Computed values

| compound | case | theory | remark | result |
|---|---|---|---|---|
| Co substituting for Al at the Σ3 (112)[1-10] symmetric tilt grain boundary in CsCl-type NiAl | 2.49 solute atoms per nm² | PBEsol + Landauer transport | the same calculation in r2SCAN missed its lab check on pure metals' clean boundaries; the functionals differ widely on the added resistance; what a magnetic solute adds depends strongly on the functional; may not be converged | RA_doped − RA_clean 0.197 fΩ m²; resistance–area product (RA) 0.478 fΩ m²; mean probability of electron backscattering at the interface 33.4 %; specific Landauer conductance (per unit area) 0.6992 ×10¹⁵ S/m² |
| Mn at the (10-12)[1-210] symmetric tilt grain boundary in hcp Ru | substitutional at Ru site, 1.46 solute atoms/nm² | r2SCAN + Landauer transport | this method missed its lab check on pure metals' clean boundaries; what a magnetic solute adds depends strongly on the functional; the functionals differ on the solute's moment; may not be converged | RA_doped − RA_clean -0.007 fΩ m²; resistance–area product (RA) 0.537 fΩ m²; mean probability of electron backscattering at the interface 48.3 %; specific Landauer conductance (per unit area) 0.9009 ×10¹⁵ S/m² |
| Cu at the Σ9 (221)[1-10] symmetric tilt grain boundary in fcc Rh | substituting for Rh, 2.31 solute atoms per nm² | LAK + Landauer transport | the same calculation in r2SCAN missed its lab check on pure metals' clean boundaries; may not be converged | RA_doped − RA_clean 0.088 fΩ m²; resistance–area product (RA) 0.485 fΩ m²; mean probability of electron backscattering at the interface 52.5 %; specific Landauer conductance (per unit area) 1.082 ×10¹⁵ S/m² |
| H at the asymmetric 52.2° grain boundary (3 -4 0)/(2 -11 10) (Σ75) in bcc Mo | lowest arrangement found, 5.37 solute atoms per nm² | r2SCAN + Landauer transport | this method missed its lab check on pure metals' clean boundaries; a lower structure may exist | RA_doped − RA_clean 0.071 fΩ m²; resistance–area product (RA) 1.02 fΩ m²; mean electron reflection probability for incidence from the (3 -4 0) grain 54.8 %; mean electron reflection probability for incidence from the (2 -11 10) grain 54.1 %; specific Landauer conductance (per unit area) 0.5363 ×10¹⁵ S/m² |
| H impurity at an interstitial site in the Σ75 asymmetric GB of fcc Cu, θ = 52.2°, (3 -4 0)/(2 -11 10) | ML-potential energy ranking 1 of 151 (1 = lowest energy), solute loading 1.04 atoms per nm² | r2SCAN + Landauer transport | this method missed its lab check on pure metals' clean boundaries; may depend on the cell's size; may not be converged | RA_doped − RA_clean 0.012 fΩ m²; resistance–area product (RA) 0.208 fΩ m²; mean probability of electron backscattering at the interface 19.5 %; specific Landauer conductance (per unit area) 0.9400 ×10¹⁵ S/m² |
| F at the Σ5 (310)[001] symmetric tilt grain boundary in bcc W | interstitial, 1.26 solute atoms per nm² | LAK + Landauer transport | the same calculation in r2SCAN missed its lab check on pure metals' clean boundaries; may not be converged | RA_doped − RA_clean 0.1 fΩ m²; resistance–area product (RA) 1.38 fΩ m²; mean probability of electron backscattering at the interface 51.4 %; specific Landauer conductance (per unit area) 0.3720 ×10¹⁵ S/m² |
| B substituting for Si at the (131) twin boundary in C54 TiSi2 | 1.37 solute atoms per nm², with a the shortest axis and c the longest | LAK + Landauer transport | the same calculation in r2SCAN missed its lab check on pure metals' clean boundaries; may not be converged | RA_doped − RA_clean -0.080 fΩ m²; resistance–area product (RA) 1.83 fΩ m²; mean probability of electron backscattering at the interface 53.5 %; specific Landauer conductance (per unit area) 0.2919 ×10¹⁵ S/m² |
| substitutional Mn on Al sites at the θ-CuAl2 (112)[1-10] symmetric tilt boundary | 1.21 at/nm² of solute | PBEsol + Landauer transport | the same calculation in r2SCAN missed its lab check on pure metals' clean boundaries; may include another fault beside the boundary; a lower structure may exist; what a magnetic solute adds depends strongly on the functional; may not be converged | RA_doped − RA_clean 0.105 fΩ m²; resistance–area product (RA) 0.621 fΩ m²; mean probability of electron backscattering at the interface 38.9 %; specific Landauer conductance (per unit area) 0.6273 ×10¹⁵ S/m² |
| S substituting for Ni at the (110) twin boundary in MnP-type NiSi | 1.47 solute atoms per nm² | r2SCAN + Landauer transport | this method missed its lab check on pure metals' clean boundaries; may not be converged | RA_doped − RA_clean 0.42 fΩ m²; resistance–area product (RA) 1.59 fΩ m²; mean probability of electron backscattering at the interface 49.0 %; specific Landauer conductance (per unit area) 0.3085 ×10¹⁵ S/m² |
| Sc substituting for Al at the Σ5 (310)[001] symmetric tilt grain boundary in L12 Al3Sc | 1.89 at/nm² of solute | LAK + Landauer transport | the same calculation in r2SCAN missed its lab check on pure metals' clean boundaries; may not be converged | RA_doped − RA_clean 0.17 fΩ m²; resistance–area product (RA) 1.98 fΩ m²; mean probability of electron backscattering at the interface 53.3 %; specific Landauer conductance (per unit area) 0.2692 ×10¹⁵ S/m² |
| interstitial carbon at the Σ3 (111)[1-10] symmetric tilt grain boundary in RuAl with the CsCl structure | 1.62 at/nm² of solute | LAK + Landauer transport | the same calculation in r2SCAN missed its lab check on pure metals' clean boundaries; the solute hardly binds there; the solute's site lies off the boundary plane; may not be converged | RA_doped − RA_clean 0.060 fΩ m²; resistance–area product (RA) 1.59 fΩ m²; mean probability of electron backscattering at the interface 68.8 %; specific Landauer conductance (per unit area) 0.4322 ×10¹⁵ S/m² |
| Ti segregated to the Σ11 (113)[1-10] symmetric tilt GB in face-centred cubic Ir | substitutional at Ir site, 2.72 solute atoms/nm² | PBEsol + spin-orbit coupling + Landauer transport | the same calculation in r2SCAN missed its lab check on pure metals' clean boundaries; the solute hardly binds there; the solute's site lies off the boundary plane; may not be converged | RA_doped − RA_clean 0.184 fΩ m²; resistance–area product (RA) 0.513 fΩ m²; mean probability of electron backscattering at the interface 49.8 %; specific Landauer conductance (per unit area) 0.9720 ×10¹⁵ S/m² |
| MoSi2 (C11b structure) with Si replaced by Zn at the (112)[1-10] STGB | 2.44 at/nm² of solute | LAK + Landauer transport | the same calculation in r2SCAN missed its lab check on pure metals' clean boundaries; may not be converged; sensitive to the cell, as the crystal has few channels | RA_doped − RA_clean 38.8 fΩ m²; resistance–area product (RA) 55.2 fΩ m²; mean probability of electron backscattering at the interface 86.5 %; specific Landauer conductance (per unit area) 0.01568 ×10¹⁵ S/m² |
| interstitial F at the Σ9 (221)[1-10] symmetric tilt grain boundary in fluorite CoSi2 | 0.79 solute atoms per nm² | LAK + Landauer transport | the same calculation in r2SCAN missed its lab check on pure metals' clean boundaries; the solute changed the boundary's structure; may not be converged | RA_doped − RA_clean 0.5 fΩ m²; resistance–area product (RA) 2.55 fΩ m²; mean probability of electron backscattering at the interface 67.3 %; specific Landauer conductance (per unit area) 0.2638 ×10¹⁵ S/m² |